Computed values

| compound | symmetry | system | method | remark | result |
|---|---|---|---|---|---|
| a-GaZnO (Ga:Zn = 5:1) | - | O atom (bonded to 2 Ga and 1 Zn; to 3 Ga without the defect; 3.93 Å from the defect) at interstitial H (charge -1; as H on metal; nearest metals Zn at 1.7 Å, Ga at 1.7 Å, Zn at 2.5 Å, Ga at 2.9 Å and Ga at 3.1 Å) | r2SCAN | such values missed their lab check; a learned potential made the glass; usually not the lowest form at this charge; the sign means little, as η is near 1 | nuclear quadrupole coupling constant C_Q of ¹⁷O -3.76 MHz; EFG tensor asymmetry 0.93 |
| a shorted capacitor of polar (Pca21) Hf0.5Zr0.5O2 (001) between Ta-ended TaN(111) electrodes | - | 8 cation planes thick, ordered alloy, rock-salt TaN strained to fit the film, abrupt single-domain model, polarization counted from cubic fluorite, with 1/2 O added for each outermost cation at its top interface, polarized toward the top interface, planes counted from the interface that the polarization points away from | r2SCAN+rVV10 | not checked against measurements; an electrode reconstructed | average Bader charge of the cations in cation plane 1 2.30 e; average Bader charge of the cations in cation plane 2 2.66 e; average Bader charge of the cations in cation plane 3 2.67 e; average Bader charge of the cations in cation plane 4 2.67 e; average Bader charge of the cations in cation plane 5 2.67 e; average Bader charge of the cations in cation plane 6 2.67 e |
| α-cristobalite SiO2(101) with 4.9 single silanols per nm² | - | reaction O-WCl4* + BH3 → O-WHCl3* + BH2Cl (ligand swap with a co-reactant; following O-H* + WCl5 → O-WCl4* + HCl; the grafted W is bonded to one O and one OH of the surface), 1.63 nm² cell | HSE06-D3(BJ)//r2SCAN+rVV10 with a ωB97M-V cluster correction | not checked against measurements | adsorption energy before reaction (negative if bound) -0.89 eV; reaction energy from separated reactants to separated products -0.01 eV; reaction energy ΔE, separated reactants → adsorbed products (before desorption) -0.84 eV; desorption energy of the volatile product 0.83 eV |
| ScAl | Pm-3m | Na on Sc's site, rich limits set by the pure elements or spontaneous vacancies, ignoring other compounds | RPBE on r2SCAN geometries | not checked against measurements | Na impurity formation energy in the Sc-rich limit, referenced to bulk Na 1.47 eV; Na impurity formation energy in the Al-rich limit, referenced to bulk Na 0.61 eV |
| the transition state in the aqueous cleavage of the Si-O bond of Si(CH=CH2)(CH3)2-OSiH3 (a cluster model of a silylated oxide or low-k film) by HF with H3O⁺ | - | 3 further explicit waters, etchant at 1 mol/L, its parts already together, direct path with no adduct; at this point: Si-F forms, Si-O breaks and 3 H transfers | B3LYP-D4/C-PCM | - | internuclear distance of the scissile Si–O bond to the leaving group 1.872 Å; absolute value of the imaginary frequency 252 cm^-1; length of the forming Si–F bond 2.206 Å; entering group–reaction centre–leaving group angle 178 deg |
| ZnF2 (110) | - | ligand transfer F* + SiBr4 → Br* + SiFBr3, which hands Br to a top Zn atom (originally bonded to 5 F), 1.65 nm² slab cell | r2SCAN+rVV10 | this method missed its lab check on barriers | activation barrier relative to the adsorbed state 0.70 eV; energy of the TS referenced to the separated reactants -0.25 eV; reverse barrier from the adsorbed products 1.14 eV |
| O dangling bond (backed by one Ge) with added H near the interface of GeO2 on Ge(001) | - | distance from interface 2 into the amorphous GeO2: 5.0 Å | r2SCAN | one site in one model; this method missed its lab check | length of the O-H bond, charge 0 0.965 Å; ωe of the O-H stretch, charge state 0 3779 cm^-1; anharmonic O-H stretch LVM frequency, charge state 0 3612 cm^-1; harmonic O–²H stretching frequency, charge state 0 2751 cm^-1; anharmonic O-D stretching frequency, charge state 0 2662 cm^-1 |
| otherwise clean AlN(11-20) | - | reaction H2O(g) + Cl* → OH* + HCl(g) (exchange with a surface group; the molecule's H atom bonds to the surface group's Cl atom, and the rest of the molecule stays on the surface) at a surface Al atom, an adjacent N capped with H, A_cell = 1.07 nm² | HSE06-D3(BJ)//r2SCAN+rVV10 | not checked against measurements | reactant adsorption energy (negative if bound) -2.04 eV; reaction energy from separated reactants to separated products 0.52 eV |
| HfO2:Pr (18.8 cat%) in the monoclinic P21/c phase with compensating V_O on 4.69% of sites | - | zero pressure, one Hf26Pr6O61 SQS | r2SCAN+rVV10 | - | cell angle beta 97.4 deg; V/N_cation 35.97 Å3 |
| thermal atomic layer deposition of cobalt on Co(0001) from cobalt acetylacetonate (Co(acac)2) and H2O | - | doses: 10 Pa for 2 s then 100 Pa for 10 s, with 5 s purges, acac: acetylacetonate | a mean-field microkinetic model on r2SCAN+rVV10//rev-vdW-DF2 (worse than guessing on published processes) | this model missed its lab check; the model has no sink for the precursor's carbon, so any that stays limits growth; the precursor may be bound too weakly, as this method favours another spin; saturation is unsure, as dense layers rebuild the surface; self-limited growth, with solid Co3O4 favoured | net Co growth per cycle at 300 °C 1.7 atoms/nm² |
| an adlayer of CO on Al-terminated NiAl(100) | - | 1.0 nm² cell | RPBE//rev-vdW-DF2 | not checked against measurements | integral adsorption energy per adsorbate at 1.0 nm⁻² (negative if bound) -1.10 eV; integral adsorption energy per adsorbate at 3.0 nm⁻² (negative if bound) -0.98 eV; integral adsorption energy per adsorbate at 4.0 nm⁻² (negative if bound) -0.95 eV; integral adsorption energy per adsorbate at 5.0 nm⁻² (negative if bound) -0.76 eV; integral adsorption energy per adsorbate at 10.0 nm⁻² (negative if bound) -0.57 eV; integral adsorption energy per adsorbate at 12.1 nm⁻² (negative if bound) -0.45 eV |
| (111)-oriented polar orthorhombic ZrO2 (space group Pca2_1) between short-circuited (0001)-oriented ruthenium electrodes | - | 6 cation planes thick, hcp Ru strained to fit the film, abrupt single-domain model, polarization counted from cubic fluorite, with 1/2 O removed and 1/2 N added for each outermost cation at its top interface, polarized toward the top interface | RPBE on r2SCAN+rVV10 geometries | not checked against measurements | electron barrier shift ΔΦe at the upper interface (nonstoichiometric minus stoichiometric) -0.36 eV |
| Zn2SnO4 (P4122) doped with H on 1.56% of the O sites (7.7×10²⁰ cm⁻³) | - | neutral dopants in a periodic cell, adjacent to 3 Zn and 1 Sn, pure-host r2SCAN lattice, point group 1 at the site, spin-orbit coupling excluded | r2SCAN | not checked against measurements | Fermi energy referenced to the CBM (RBA, dopant-free host, same electron density) 0.966 eV; DOS at the Fermi level in the rigid-band approximation (undoped host, same electron density) 1.5e+21 per eV per cm³ |
| reaction Ru(tmm)(CO)3* → Ru(CH2C(CH)CH2)(CO)3* + H* on Al-terminated RuAl(100) precovered with 14.9 Al per nm² | - | 1.61 nm² cell, tmm: trimethylenemethane | rev-vdW-DF2 | this method missed its lab check on clean surfaces' barriers; the surface itself rearranges; the layer is metastable; a lower path, on which other bonds change too, may exist | apparent activation energy relative to the gas-phase reactant -0.10 eV |
| a-GaZnO (Ga:Zn = 1:1) | - | Ga atom (bonded to 4 O; 2.93 Å from the defect) at an O vacancy (charge 0; the missing O was bonded to 2 Ga and 1 Zn; nearest metals Ga at 1.7 Å, Zn at 1.9 Å, Ga at 2.9 Å, Ga at 3.0 Å and Ga at 3.6 Å) | LAK on r2SCAN geometries | such values missed their lab check; a learned potential made the glass; includes a lasting rearrangement of the glass | ⁷¹Ga NMR quadrupolar coupling parameter C_Q 16.1 MHz |
| HCO on N(CH3)2-precovered Mo(110) (4.5 N(CH3)2/nm²) | - | slab cell with a surface area of 1.12 nm² | rev-vdW-DF2 | this method missed its lab check on clean surfaces | formation energy taking CH4(g), H2O(g) and H2(g) as reference states 0.64 eV; change in adsorption energy relative to the clean surface (positive = weaker binding) 0.45 eV |
| A-type lanthanum sesquioxide | - | point defect Co_La, charge 0, spin 2, about Cs symmetry, nucleus: O with 1 Co at 1.95 Å and 3 La at 2.35 to 2.36 Å, 1.95 Å from the atom with the most spin | PBEsol on HSE06 geometries | - | isotropic hyperfine parameter a for ¹⁷O -12.1 MHz; anisotropic ¹⁷O hyperfine coupling constant b (A∥ = a + 2b) -4.74 MHz; oxygen-17 quadrupole coupling constant (QCC) -3.32 MHz; spin density integrated over the atom's Voronoi cell 0.199 electrons |
| CH2NN adsorbed on Pt(111) | - | - | RPBE//rev-vdW-DF2 | the same calculation in rev-vdW-DF2 missed its lab check | formation energy taking CH4(g), NH3(g) and H2(g) as reference states 3.91 eV |
| the aqueous cleavage of the Ti-O bond of Ti(OH)3-OTi(OH)3 (a cluster model of TiO2) by HBr | - | 3 further explicit waters, etchant at 1 mol/L, its parts already together, a path on which the metal first binds the new group | ωB97M-V/C-PCM//B3LYP-D4 | this method missed its lab check; no saddle was found, so a constrained structure stands in for it; includes the metal's uptake of water; the metal may hold too few waters; forms with a further bridge, which can be much lower, were left out | free energy of the second transition state (Ti–O bond breaking) relative to the isolated reactants at 25 °C 13.2 kJ mol⁻¹ |
| β-Si3N4(0001) with no adsorbed species | - | gain peak (mostly the antisymmetric deformation of CH3 bonded to N; the higher in wavenumber of 2 such) in the infrared difference spectrum (after less before, reacting groups only, field normal to the surface, 20 cm-1 line width) of the step SiMe3(NMe2) → SiMe3* + NMe2*, 1.5 nm² per periodic cell | r2SCAN+rVV10 | not checked against measurements; the product may have lower forms | IR band strength gained per cell, quoted for a single line with the same peak height 12 km/mol |
| surface formed when 4.7 Cl atoms per nm² are added to clean Ge(100) with p(2×2) dimer buckling | - | recoil ejection of Cl from the surface, outermost Cl atom with 1 Cl-Ge bond to the surface, 4.054 eV recoil along the outward surface normal, 1.28 nm² cell, 0 K, single trajectory | r2SCAN molecular dynamics | - | Cl rise (t = 13.15 fs) 0.58 Å; Cl rise (t = 25.11 fs) 1.02 Å; Cl rise (t = 43.21 fs) 1.55 Å; Cl rise (t = 67.1 fs) 2.06 Å; Cl rise (t = 93.89 fs) 2.51 Å |
| non-crystalline Al2O3 confined between the (001) faces of two TaN electrodes | - | Al atom (bonded to 3 O at 1.74 to 2.04 Å and 1 N at 1.89 Å; 2.0 Å into the amorphous Al2O3 from the electrode's outer plane) in a stack | r2SCAN ΔSCF | atoms' shifts narrowly missed their lab check; one small model of the interface; the stack has a lower, rebuilt form; the shift's zero is unsure by a few tenths of an eV; the frozen core made Al's shifts 12% off in test molecules | ΔEB(Al 2p) relative to the a-Al2O3 average taken 3–5.5 Å from the metal electrode -0.87 eV |
| N-on-O substitutional defect near the amorphous HfO2/amorphous InGaZn4O7 heterointerface | - | a-InGaZn4O7 side, 6.5 Å from interface 2, local coordination 1 Ga + 1 In + 2 Zn | HSE06 | one site in one model; a metastable level; the glass itself may hold the carrier; includes a wider rearrangement of the stack; not converged with the cell's size; an unsure charge correction; this method missed its lab check; includes rebonding | mass-weighted distortion ΔQ (+3/+2) 38.4 amu^½ Å |
| HfO2 (hafnium(IV) oxide) | - | PKA on the O sublattice, monoclinic baddeleyite, a < b < c, β = 99°, PKA coordinated by 4 Hf, 192-atom supercell at 0 K, recoil direction about 3° from [100] and 61° from the direction to a bonded neighbor, impact parameter 1.1 Å to the O atom 2.8 Å ahead, single trajectory at a PKA energy of 42.8 eV | r2SCAN molecular dynamics | - | E_pot(t = 314.52 fs) − E_pot(perfect crystal) 19.35 eV; E_pot(t = 468.27 fs) − E_pot(perfect crystal) 14.96 eV |